DFT results

1. bare α-quartz SiO2(0001), closed by siloxane bridges, band of the symmetric C-H stretch of CH3 bonded to N (the higher in wavenumber of 2 such; one mode per cell) at the reacting site after the step Hf(NEtMe)4 → Hf(NEtMe)3* + NEtMe*, 1.4 nm² cell: r2SCAN+rVV10 (remark: not checked against measurements; the product may have lower forms) integrated IR absorption intensity per cell, polarised along the surface normal 3.0 km/mol
2. otherwise H-covered Si(110), band of the Si-H stretch of SiH bonded to three Si (3 modes per cell) at the reacting site after the step AsH3(g) → AsH2* + H* (at two bonded surface atoms (bare Si and bare Si)), 1.3 nm² cell: rev-vdW-DF2 (remark: not checked against measurements; the product may have lower forms) integrated IR absorption intensity per cell, polarised along the surface normal 21 km/mol